First-principles data

[HSE06 on r2SCAN geometries] InGaZnO4 in the amorphous phase, O atom (neighbours Ga at 1.88 Å (which has 5 O), Zn at 1.96 Å (3 O), In at 2.07 Å (4 O); 2.64 Å from the defect) at an O vacancy (charge +1; the missing O was bonded to 1 In, 1 Ga and 1 Zn; nearest metals Ga at 1.7 Å, Zn at 2.1 Å, In at 2.2 Å, Zn at 2.8 Å and Zn at 3.0 Å) (remark: not checked against measurements; a learned potential made the glass; this form is never the stable one in HSE06): ¹⁷O a_iso = -17.4 MHz, smallest-magnitude ¹⁷O A-tensor principal component = -6.8 MHz, ¹⁷O hyperfine coupling Ayy (intermediate-magnitude principal value) = -7.1 MHz, largest-magnitude principal component of the oxygen-17 hyperfine interaction = -38.4 MHz